DFT results

Crystal, Space group, Functional, Result
TaTiSe4, P2/m, r²SCAN+rVV10, exfoliation energy normalised by in-plane area 22.1 meV/Å²; non-dispersion part of the exfoliation energy 5.09 meV/Å²
CrSeCl, Pmmn, r²SCAN+rVV10, exfoliation energy normalised by in-plane area 16.8 meV/Å²
MnGeI4, C2/m, r²SCAN+rVV10, exfoliation energy normalised by in-plane area 13.3 meV/Å²
NiSnCl6, P-31c, r²SCAN+U+rVV10, exfoliation energy normalised by in-plane area 12.2 meV/Å²
NpHg2O4, P-1, r²SCAN+rVV10, exfoliation energy normalised by in-plane area 37.82 meV/Å²
Ni3GeTe2, P6_3/mmc, r²SCAN+rVV10, exfoliation energy normalised by in-plane area 30.03 meV/Å²
chromium tritelluride, P2_1/c, r²SCAN+rVV10, exfoliation energy normalised by in-plane area 19.9 meV/Å²; non-dispersion part of the exfoliation energy 4.81 meV/Å²
Bi3Ag, Imm2, rev-vdW-DF2, exfoliation energy normalised by in-plane area 52.63 meV/Å²